exchange reaction B(CH3)3(g) + AlCl3(g) → BCl(CH3)2(g) + Al(CH3)Cl2(g) / r²SCAN-D4//ωB97X-D3(BJ) (remark: not checked against measurements) / ΔrH(298 K): 41.5 kJ mol⁻¹
amorphous SiO2 with 4.1 OH per nm², reaction Ru(PhEt)(Et-chd) → Ru(PhEt)* + Et-chd (Ru(PhEt)(Et-chd) = (1-ethyl-1,4-cyclohexadiene)(ethylbenzene)ruthenium) at a full inhibitor layer of (dimethylamino)trimethylsilane (bound by SiMe3(NMe2) + H* → SiC3H9* + C2H7N; 2.8 per nm²), less one molecule per cell,, 1.45 nm² cell / HSE06-D3(BJ)//r²SCAN+rVV10 (remark: not checked against measurements; from a constrained structure, not a true saddle; one patch of a glass that a learned potential made; the constraint may raise the top; the slab has a lower form; the top is only rough) / ETS − E(separated reactants): 2.24 eV / activation barrier relative to the adsorbed state: 3.18 eV / transition-state destabilization by the inhibitor (positive if raised), inhibited minus uninhibited surface at their respective best sites: 1.88 eV
zinc-blende ZnTe, O substituting for Te / HSE06 / nearest-neighbor O-Zn distance (charge state -2): 1.91 Å / O displacement from the ideal lattice site, charge state -2: 0.96 Å
bare Cu2O(111), ordered monolayer of the thiol C2H6S (R-SH → RS* + H*, R = ethyl, H* on a surface anion) / rev-vdW-DF2 (remark: this kind of calculation missed its lab check; a non-stoichiometric surface may be more stable; at one density or more, the molecules pull a cation off the surface, and may etch it; at one density or more, includes a rearrangement of the surface) / most favorable packing density by energy per molecule (3.23 or 4.84): 3.23 molecules/nm²
amorphous InGaZnO4 quenched at 270 K/ps, In atom (bonded to 6 O; 3.92 Å from the defect) at interstitial H (charge -1; as a hydroxyl; nearest metals Zn at 2.2 Å, Zn at 2.3 Å, In at 2.5 Å, In at 2.6 Å and In at 2.7 Å) / r2SCAN (remark: not checked against measurements; a learned potential made the glass; metals trap two of the electrons, and in HSE06 such forms are almost never as stable as charge +1; includes a lasting rearrangement of the glass; without the cell's charged background, about 0.2 eV higher per unit of positive charge; with the core hole its sign may differ) / initial-state ΔBE(In 1s) vs. the In mean in the defect-free film: -0.12 eV / defect-induced initial-state shift in the In 1s binding energy of the same atom: -0.10 eV
GdScO3 with the perovskite structure, biaxially strained (001) film, ε = -2%, space group P21/m, pseudo-cubic frame with a ≤ b / LDA (remark: the same calculation in r2SCAN+rVV10 missed its lab check; r2SCAN+rVV10 missed a lab check of how strain shifts anatase's soft mode) / ω_soft (E ∥ a): 178 cm-1 / frequency of the soft mode polarized along b: 78 cm-1 / wavenumber of the soft transverse optical phonon polarised along c: 95 cm-1 / proportion of the ionic dielectric response along a arising from the soft phonon: 0.21 / fraction of the b-axis ionic permittivity due to the soft mode: 0.12 / fractional soft-mode contribution to ε_ion along c: 0.12
surface reaction CHC_ads → CH_ads + C_ads at the Ni/Si-terminated (111) surface of NiSi / rev-vdW-DF2 (remark: not checked against measurements; the surface itself rearranges) / ΔE of reaction with adsorbates at infinite separation: -0.10 eV
gaseous Ni(C2H4)(CO)3⁺, doublet, cation of: tricarbonyl(ethylene)nickel / ωB97X-D3(BJ) / minimum stockholder (Hirshfeld) spin population summed over C and O of one carbonyl ligand: 0.00 / highest Hirshfeld spin population on one carbonyl ligand: 0.03
gas-phase dissociative ionization e⁻ + SbH2(OiPr) → SbH2 + OiPr⁺ (rearranged) + 2 e⁻ / CCSD(T)//ωB97X-D3(BJ) (remark: not checked against measurements) / thermodynamic energy threshold E_thr at 0 K: 8.52 eV
O vacancy whose neighbors include 2 N in place of 2 O, near the interface of a-Al2O3 on a-InGaZnO4, 1.5 Å deep in a-InGaZnO4, measured from interface 1 / HSE06 (remark: one site in one model; this method missed its lab check) / (+3/+2) charge transition level above the VBM of amorphous InGaZnO4: 1.18 eV
AlPdY (Pnma), r²SCAN geometry, b < a < c setting / r²SCAN + SOC / areal ballistic conductance for transport normal to the (111) plane: 0.405 ×10¹⁵ S/m²
polar orthorhombic (Pca21) HfO2 with Si on 6.25% of the cation sites, clamped to the polar phase's (111) plane at 0% biaxial strain, in its own lowest orientation, one quasi-random Hf30Si2O64 cell / r²SCAN+rVV10 / effective number of nearest neighbors of Si: 5.3 / mean Si bond length: 1.799 Å / effective number of nearest neighbors of Hf: 6.4 / mean Hf bond length: 2.114 Å / effective number of nearest neighbors of O: 3.1 / mean O bond length: 2.079 Å
W(CO)6 adsorbed on a bare CoSi2(111) slab with a Si-Co-Si surface trilayer, coverage 0.91 per nm², reacted: split into WC5O5 (on Co and Si) and CO (on Co), 1 W-C bond opened / r²SCAN+rVV10 (remark: not checked against measurements; other products may be lower) / reactive adsorption energy E_ads vs. gas-phase adsorbate (more negative = stronger binding): -2.24 eV
gaseous Co(allyl)⁺, doublet, cation of: (allyl)cobalt / ωB97X-D3(BJ) / shortest central atom–ligand distance d(Co–C): 2.011 Å / center-to-ligand d_max(Co–C): 2.076 Å
gaseous WH3, name: tungsten trihydride / B2GP-PLYP-D3(BJ)//ωB97X-D3(BJ) (remark: not checked against measurements) / vertical IE: 8.58 eV / EA_v: 0.40 eV / EA (adiabatic): 0.80 eV / vertical photodetachment energy of the anion: 1.43 eV
Si3N4 glass, reaction Si-N + H2S → Si-SH + H-N of one molecule with one Si-N bond, attack on Si bonded to 4 N, cleaving one typical 1.74 Å bond to N that links 3 Si, at 109° and 130° to that bond / r²SCAN on r²SCAN+rVV10 geometries (remark: barely checked against measurements; a learned potential made the glass; other bonds change too; probably about 0.2 eV too low, to judge by coupled cluster on molecules; includes the molecule's move from another atom, where it may react more easily; the attacked bond doesn't fully break) / activation energy relative to the molecule's lowest-energy state next to the bond: 0.92 eV
gas-phase dissociation BMe(NEt2) → BMe + NEt2 / PBE0-D3(BJ)//ωB97X-D3(BJ) (remark: not checked against measurements) / bond dissociation energy at 0 K: 4.28 eV
Au (Fm-3m), substitutional Ni solute on the Au site at a coherent (111) twin boundary / r2SCAN / local magnetic moment on Ni in the site adjacent to the fault plane: 0.36 Bohr magnetons / magnetic moment of Ni far from the fault: 0.35 Bohr magnetons
clean alpha-Al2O3 (0001), ordered monolayer of the carboxylic acid C3H6O2 (R-COOH → RCOO* + H*, R = ethyl, H* on a surface anion), grafting density 5.11 molecules/nm², 1 per simulation cell / BEEF-vdW on rev-vdW-DF2 geometries (remark: this kind of calculation missed its lab check; such changes were mostly too negative) / work function shift relative to the uncoated surface, from the vacuum potential step in the absence of band bending: -0.50 eV
the reaction Ti(C6H6)2(g) + Al(C2H5)3(g) → TiAl(s) + 3/2 C6H6(g) + 9/2 C2H4(g) / RPBE//rev-vdW-DF2 (remark: this method missed its lab check, putting depositions too far uphill) / reaction energy (electronic): 1.21 eV / reaction Gibbs energy at 200 °C with all gaseous species at partial pressures of 1 bar: -1.71 eV / reaction Gibbs energy at 300 °C with all gaseous species at partial pressures of 1 bar: -2.27 eV / reaction Gibbs energy at 400 °C with all gaseous species at partial pressures of 1 bar: -2.83 eV
amorphous SiOCN with 11% H (modelled as Si40O40N18C10H14), one NO molecule, at one cell's bottleneck, in a ring of 7 Si, 2 N and 5 O atoms, centred 1.8 Å from the nearest atom of the undisturbed glass, closest contact N to O 2.40 Å / r²SCAN+rVV10 (remark: not checked against measurements; the glass is a bond-switching model; the search can miss sites where the gas takes an electron or reacts) / permeation barrier (highest point on the lowest-barrier path through the glass, relative to the free gas): 1.57 eV / migration barrier from the lowest-energy site to the highest saddle point on the most favorable path through the glass: 1.95 eV / zero-point vibrational energy correction to the permeation barrier height: 0.06 eV
Ti(CH3)_ads → Ti(CH2)_ads + H_ads on silicon-terminated TiSi2(111) with the C54 structure / r²SCAN+rVV10//rev-vdW-DF2 (remark: the same calculation in rev-vdW-DF2 missed its lab check; the barrier may be too low, as DFT didn't follow the whole path) / activation energy from the adsorbed reactant: 1.31 eV
surface reaction AlF(ads) → Al(ads) + F(ads) on Mo(110) / optB88-vdW//rev-vdW-DF2 (remark: the same calculation in rev-vdW-DF2 missed its lab check) / activation energy from the adsorbed reactant: 1.13 eV / TS energy vs. gas-phase reactant: -1.36 eV
first transition state in the aqueous cleavage of the Si-C bond of Si(OH)3-CH2SiH3 (a cluster model of SiC or SiCO) by HF2⁻, 3 further explicit waters, etchant at 1 mol/L, associative path; at this point: Si-F forms / ωB97M-V/SMD//B3LYP-D4 / Wiberg index of the scissile Si–C bond to the leaving group: 0.76 / net atomic charge of the silicon centre from intrinsic atomic orbitals: 1.81 e / partial charge on the leaving carbon from intrinsic atomic orbital analysis: -1.12 e / WBI(Si–F, forming): 0.20